Calculated properties

Within GGA-PBEsol, Ga incorporated on the In sublattice in Pd2Au3In (Fddd) (16.7% Ga doping) is found to have a density of states N(E) averaged over approximately E_F ± 0.4 eV of 0.342 states/eV per atom.
Within HSE, a neutral Si monovacancy (site 1 of 3) in La2RuNi3Si4 (P-4m2) (30-atom host supercell) is found to have a density of states N(E) averaged over approximately E_F ± 0.4 eV of 0.356 states/eV per atom.